compound; case; functional; result
gaseous Ta(OEt)5; name: pentaethoxotantalum; ωB97M-V//ωB97X-D3(BJ); E(cation//cation) − E(cation//neutral) -1.36 eV
gaseous SO2Cl; name: chlorodioxosulfur; ωB97M-V//ωB97X-D3(BJ); "E(cation//cation) − E(cation//neutral) -1.19 eV; anion energy change on optimisation from the neutral molecule's geometry -0.96 eV"
gaseous Al(CH2tBu)Cl2; name: dichloro(neopentyl)aluminium; ωB97M-V//ωB97X-D3(BJ); E(cation//cation) − E(cation//neutral) -0.90 eV
gaseous ZnCl(StBu); name: (tert-butanethiolato)chlorozinc; ωB97M-V//ωB97X-D3(BJ); E(cation//cation) − E(cation//neutral) -0.13 eV